When Zn7Ga5 [C2/m] is calculated with r²SCAN, the ε2^inter(0.5 eV) is 215, the ε2^inter(0.75 eV) is 102, the ε2^inter(1 eV) is 79, the ε2^inter(1.25 eV) is 57, the ε2^inter(1.5 eV) is 41 and the ε2^inter(2 eV) is 32.
We ran r²SCAN+rVV10 on Y6SnTe5 [C2/m] and found that its ε2^inter(3 eV) is 5.5 and its ε2^inter(5 eV) is 8.4.
When Y4SnSe2S [Imma] is calculated with r²SCAN+rVV10, the ε2^inter(0.5 eV) is 36, the ε2^inter(0.75 eV) is 18, the ε2^inter(1 eV) is 8.4, the ε2^inter(1.25 eV) is 7.7, the ε2^inter(1.5 eV) is 6.9 and the ε2^inter(2 eV) is 7.6.
When CaMg3 [Cmcm] is calculated with r²SCAN, the ε2^inter(0.5 eV) is 147, the ε2^inter(0.75 eV) is 53, the ε2^inter(1 eV) is 25, the ε2^inter(1.25 eV) is 23, the ε2^inter(1.5 eV) is 13 and the ε2^inter(2 eV) is 7.5.
When Hf2SnB [R-3m] is calculated with r²SCAN, the ε2^inter(0.5 eV) is 26, the ε2^inter(0.75 eV) is 23, the ε2^inter(1 eV) is 26, the ε2^inter(1.25 eV) is 23, the ε2^inter(1.5 eV) is 20 and the ε2^inter(2 eV) is 21.
When Co3AuAl4 [P4/mmm] is calculated with r²SCAN, the ε2^inter(3 eV) is 12 and the ε2^inter(5 eV) is 9.3.
When Zr3Cu2Ga4 [C2/m] is calculated with r²SCAN, the ε2^inter(0.5 eV) is 46, the ε2^inter(0.75 eV) is 33, the ε2^inter(1 eV) is 28, the ε2^inter(1.25 eV) is 24, the ε2^inter(1.5 eV) is 20 and the ε2^inter(2 eV) is 16.
We ran r²SCAN+U on Ba4Nb3VO12 [Im-3m] and found that its ε2^inter(0.5 eV) is 0.57, its ε2^inter(0.75 eV) is 0.01, its ε2^inter(1 eV) is 0.44, its ε2^inter(1.25 eV) is 20, its ε2^inter(1.5 eV) is 7.3 and its ε2^inter(2 eV) is 1.9.
We ran r²SCAN on Mg2Rh5GaB2 [P4/mbm] and found that its ε2^inter(0.5 eV) is 60, its ε2^inter(0.75 eV) is 44, its ε2^inter(1 eV) is 28, its ε2^inter(1.25 eV) is 17, its ε2^inter(1.5 eV) is 16 and its ε2^inter(2 eV) is 16.
When ScAl2 [P63/mmc] is calculated with r²SCAN, the ε2^inter(0.5 eV) is 70, the ε2^inter(0.75 eV) is 37, the ε2^inter(1 eV) is 38, the ε2^inter(1.25 eV) is 24, the ε2^inter(1.5 eV) is 23 and the ε2^inter(2 eV) is 27.
When Pt12Cu3Ga [P4/mmm] is calculated with r²SCAN, the ε2^inter(0.5 eV) is 141, the ε2^inter(0.75 eV) is 90, the ε2^inter(1 eV) is 69, the ε2^inter(1.25 eV) is 38, the ε2^inter(1.5 eV) is 30 and the ε2^inter(2 eV) is 21.
When SrRhSn3 [I4mm] is calculated with r²SCAN, the ε2^inter(0.5 eV) is 51, the ε2^inter(0.75 eV) is 43, the ε2^inter(1 eV) is 61, the ε2^inter(1.25 eV) is 36, the ε2^inter(1.5 eV) is 18 and the ε2^inter(2 eV) is 15.
When LaPd6Sn [P4/mmm] is calculated with r²SCAN, the ε2^inter(0.5 eV) is 16, the ε2^inter(0.75 eV) is 13, the ε2^inter(1 eV) is 24, the ε2^inter(1.25 eV) is 33, the ε2^inter(1.5 eV) is 37 and the ε2^inter(2 eV) is 23.
When Y2Cu7Al [P-4m2] is calculated with r²SCAN, the ε2^inter(0.5 eV) is 115, the ε2^inter(0.75 eV) is 70, the ε2^inter(1 eV) is 31, the ε2^inter(1.25 eV) is 22, the ε2^inter(1.5 eV) is 14 and the ε2^inter(2 eV) is 8.6.
We ran r²SCAN on HfTi3Ru2 [P4/mmm] and found that its ε2^inter(3 eV) is 25 and its ε2^inter(5 eV) is 12.
We ran r²SCAN on Ca6AgZn [I4/mmm] and found that its ε2^inter(0.5 eV) is 46, its ε2^inter(0.75 eV) is 25, its ε2^inter(1 eV) is 17, its ε2^inter(1.25 eV) is 15, its ε2^inter(1.5 eV) is 9.8 and its ε2^inter(2 eV) is 3.6.
When WRhPt3 [C2/c] is calculated with r²SCAN, the ε2^inter(0.5 eV) is 120, the ε2^inter(0.75 eV) is 76, the ε2^inter(1 eV) is 60, the ε2^inter(1.25 eV) is 47, the ε2^inter(1.5 eV) is 41 and the ε2^inter(2 eV) is 48.
We ran r²SCAN on BaCu3Si2 [C2/m] and found that its ε2^inter(3 eV) is 11 and its ε2^inter(5 eV) is 7.2.
When La5IrSe4 [I4/mmm] is calculated with r²SCAN+rVV10, the ε2^inter(0.5 eV) is 56, the ε2^inter(0.75 eV) is 27, the ε2^inter(1 eV) is 11, the ε2^inter(1.25 eV) is 6.4, the ε2^inter(1.5 eV) is 5.2 and the ε2^inter(2 eV) is 4.5.
We ran r²SCAN on Pd4Pt4Au [I4/mmm] and found that its ε2^inter(3 eV) is 11 and its ε2^inter(5 eV) is 4.5.
When La3RhPd2In2Sn [Amm2] is calculated with r²SCAN, the ε2^inter(0.5 eV) is 58, the ε2^inter(0.75 eV) is 38, the ε2^inter(1 eV) is 30, the ε2^inter(1.25 eV) is 26, the ε2^inter(1.5 eV) is 18 and the ε2^inter(2 eV) is 15.
When Sn4Te3Se [Cmmm] is calculated with r²SCAN+rVV10, the ε2^inter(3 eV) is 16 and the ε2^inter(5 eV) is 2.5.
We ran r²SCAN on Sc5GeS4 [I4/m] and found that its ε2^inter(3 eV) is 7.0 and its ε2^inter(5 eV) is 5.2.
When Zr2As [Pnma] is calculated with r²SCAN, the ε2^inter(0.5 eV) is 47, the ε2^inter(0.75 eV) is 46, the ε2^inter(1 eV) is 36, the ε2^inter(1.25 eV) is 29, the ε2^inter(1.5 eV) is 27 and the ε2^inter(2 eV) is 19.
When Ba3YIn2O6 [P-3m1] is calculated with r²SCAN, the ε2^inter(3 eV) is 2.7 and the ε2^inter(5 eV) is 3.1.
When Sr2Pt4Ga3Sb [P-4m2] is calculated with r²SCAN, the ε2^inter(0.5 eV) is 73, the ε2^inter(0.75 eV) is 40, the ε2^inter(1 eV) is 36, the ε2^inter(1.25 eV) is 27, the ε2^inter(1.5 eV) is 28 and the ε2^inter(2 eV) is 17.
We ran r²SCAN on Zr3C2N [C2/c] and found that its ε2^inter(0.5 eV) is 20, its ε2^inter(0.75 eV) is 6.4, its ε2^inter(1 eV) is 3.6, its ε2^inter(1.25 eV) is 6.0, its ε2^inter(1.5 eV) is 5.3 and its ε2^inter(2 eV) is 4.7.
We ran r²SCAN on YbAgSi [P-62m] and found that its ε2^inter(0.5 eV) is 47, its ε2^inter(0.75 eV) is 26, its ε2^inter(1 eV) is 16, its ε2^inter(1.25 eV) is 12, its ε2^inter(1.5 eV) is 11 and its ε2^inter(2 eV) is 13.
We ran r²SCAN on SrNi5P2 [Immm] and found that its ε2^inter(0.5 eV) is 81, its ε2^inter(0.75 eV) is 42, its ε2^inter(1 eV) is 24, its ε2^inter(1.25 eV) is 20, its ε2^inter(1.5 eV) is 19 and its ε2^inter(2 eV) is 14.
When HfIrPdGa [I-4m2] is calculated with r²SCAN, the ε2^inter(0.5 eV) is 35, the ε2^inter(0.75 eV) is 40, the ε2^inter(1 eV) is 28, the ε2^inter(1.25 eV) is 26, the ε2^inter(1.5 eV) is 33 and the ε2^inter(2 eV) is 28.
We ran r²SCAN on LaRhGa4 [Cmcm] and found that its ε2^inter(0.5 eV) is 57, its ε2^inter(0.75 eV) is 59, its ε2^inter(1 eV) is 46, its ε2^inter(1.25 eV) is 38, its ε2^inter(1.5 eV) is 32 and its ε2^inter(2 eV) is 22.
When Sc3Ir2Ga4 [C2/m] is calculated with r²SCAN, the ε2^inter(0.5 eV) is 55, the ε2^inter(0.75 eV) is 30, the ε2^inter(1 eV) is 18, the ε2^inter(1.25 eV) is 16, the ε2^inter(1.5 eV) is 19 and the ε2^inter(2 eV) is 19.